DFT results

Formula	Symmetry	Method	Result
BaNiZn2Ga	P4/mmm	r²SCAN	resistivity times mean free path along worst axis 22.3 ×10⁻¹⁶ Ω m²; spin polarisation of current 8 %
Mo2NCl7	P-1	r2SCAN+U+rVV10	effective density of valence states at 300 K 3.7e+20 per cm³; distance to the next valence band of its spin 0.00 eV; distance to the valence top of the other spin 0.81 eV
ScNi5P	P4/mmm	r²SCAN	mean Bader charge (Sc) 1.52 e; mean Bader charge (Ni) -0.24 e; mean Bader charge (P) -0.35 e
CuMnIn2Te4	I-42m	r2SCAN+rVV10	field gradient Vzz (Cu) 0.06 ×10²¹ V/m²; field gradient's asymmetry (Cu) 0.00; quadrupole coupling size (Cu) 0.319 MHz; highest NQR line (Cu) 0.159 MHz; field gradient Vzz (Mn) 2.69 ×10²¹ V/m²; field gradient's asymmetry (Mn) 0.00
Fe5CoIr6	C2/m	r²SCAN	mean Bader charge (Fe) 0.77 e; mean Bader charge (Co) 0.55 e; mean Bader charge (Ir) -0.73 e
Y2RhTe	R3m	r2SCAN+rVV10	calculated band gap with spin-orbit coupling 0.00 eV
MgZr2Al	P4/mmm	r²SCAN	states at the Fermi level per eV per atom of its element (Zr 4d) 0.96; states at the Fermi level per eV per atom of its element (Al 3p) 0.24
RbFe(SO4)2	C2/m	r2SCAN+U shifted to the HSE06 gap	onset of direct absorption at 1 per μm 3.80 eV; calculated onset above band gap 0.11 eV; onset of direct absorption at 10 per μm 3.94 eV; direct absorption at 589 nm 0.00 per μm; efficiency of an ideal solar cell 0.5 μm thick by direct absorption 0.3 %